With r2SCAN meta-GGA, we obtain for W$_{2}$Co$_{2}$Ni$_{3}$ (space group #65) a ρ$_{calc}$ of 12.81 g cm⁻³, an average nearest-neighbor distance of 2.435 Å, a lattice constant a of 3.871 Å, a unit-cell parameter b of 17.43 Å, a cell length c of 2.542 Å and an avg. NN distance at the W site (12 neighbors) of 2.622 Å.
Calculations on SnMgS$_{2}$ (space group #122) with HSE06 hybrid DFT yield a conduction-band effective mass of 0.49 m_0.
With r2SCAN+rVV10, we obtain for Fe$_{4}$PtPd (space group #216) a D(E) averaged from about 0.2 eV below to about 0.2 eV above E$_{F}$ of 0.481 states/eV per atom, a degree of spin polarisation around E$_{F}$ of -53.21 % and a largest on-site spin moment of 2.845 Bohr magnetons.
With r2SCAN meta-GGA, we obtain for Co$_{2}$NiSn (space group #123) a ρ$_{calc}$ of 9.406 g cm⁻³, an average nearest-neighbor distance of 2.550 Å, a lattice constant a of 3.606 Å, a cell length c of 4.008 Å and an avg. NN distance at the Sn site (12 neighbors) of 2.647 Å.
Calculations on Ir$_{8}$Ge (space group #139) with DFT-LDA yield a D(E) averaged from about 0.2 eV below to about 0.2 eV above E$_{F}$ of 1.151 states/eV per atom.
Calculations on theta-Al$_{2}$O$_{3}$ with HSE06+BSE yield a n at 589 nm including e–h interaction of 1.802. When Al2O3 (sapphire, R-3c) is measured, the refractive index is 1.76 (birefringent).
With PET-OMat-S (machine-learned potential), we obtain for NbMoRuCu (space group F-43m) a min. optical phonon freq. at Γ (imag. as negative) of 121.1 cm^-1.
With DFT (PBEsol), we obtain for Mn4SnSe8 (space group R-3m) (no spin) a D(E) averaged from about 0.4 eV below to about 0.4 eV above E$_{F}$ of 1.471 states/eV per atom and a total energy relative to the ferromagnetically initialized calculation of 697.2 meV per Mn atom.